According to BEEF-vdW, Au3In (space group I4/mmm) has a density of states within about 0.2 eV of the Fermi energy of 0.320 states/eV per atom and a mean Fermi velocity ⟨v_F⟩ of 11.17 10⁵ m/s.
According to MACE-MPA-0 (machine-learned potential), Mg3S2Se4Zn3 (space group Cm) has a bulk modulus of 53 GPa.
At the PET-OMat-S (machine-learned potential) level, C2FeLu (space group P4/nmm) shows a volume per atom of 11 A^3/atom.
At the SCAN level, Li4Zn3 (space group I4/mmm) (remark: doubtful: it includes the strain energy of another functional's geometry) shows an E_form of -0.1 eV/atom.
At the DFT-PBEsol level, PdTe4Ti2 (space group C2/m) shows a lattice parameter a of 14.12 Å, a b-axis lattice constant of 3.774 Å, a length of lattice vector c of 6.777 Å, a crystallographic density D_x of 7.348 g/cc, a nearest-neighbor distance averaged over all atoms of 2.725 Å and a lattice angle β of the conventional cell of 116.9 deg.
According to DFT-r2SCAN, Ga4GeSb2Se (space group I-42m) has a Debye temperature from elastic constants of 282.4 K.
According to PET-OMat-S (machine-learned potential), NiTa7 (space group I4/mmm) has an arithmetic mean of the Voigt and Reuss shear moduli of 46.19 GPa, a polycrystalline Young's modulus (Hill) of 128.3 GPa, a single-crystal elastic constant C11 of 256.7 GPa, a single-crystal elastic constant C12 of 161.0 GPa, a single-crystal elastic constant C13 of 160.3 GPa and a single-crystal elastic constant C33 of 245.7 GPa.
According to DFT-PBEsol, WMn2In (space group P4/mmm) has a μ_orb of the most magnetic element of 0.022 μ_B.
At the TPSS level, Pt2S2Se4Sn (space group P-3m1) (remark: doubtful: it includes the strain energy of another functional's geometry) shows an E_form of -0.4 eV/atom.
According to MACE-MPA-0 (machine-learned potential), Cl6KMnNa (space group P312) has a volume per atom of 31 A^3/atom.
According to DFT-PBEsol, alpha-O3SiSr (space group C2/c) (ε_biax = -1.5% in the (010) plane, all other strains zero) has a hole conductivity effective mass (directional harmonic mean) of 3.916 m_e, an elastic strain energy of 4.704 meV per atom and an average in-plane stress (tensile positive) of -3.154 GPa.
At the PET-OMat-S (machine-learned potential) level, HgS3Se2Zn4 (space group Imm2) (-2.4% (100) biaxial strain) shows a volume per atom of 22 A^3/atom.
According to DFT-PBEsol, Ni3Pt4Ru (space group I4/mmm) has a volume per atom of 13 A^3/atom.
At the r²SCAN+D3(BJ) level, Nb2S8VW (space group Pmm2) shows an E_form of -1.2 eV/atom.
According to DFT-PBEsol, Ga4Nb3 (space group Immm) has a density of states within about 0.2 eV of the Fermi energy of 0.445 states/eV per atom.
At the N12-SX level, LuSc3In2F14 (space group Imm2) shows a calculated minimum direct band gap of 5.162 eV and an optical transition energy (median) of 10.15 eV.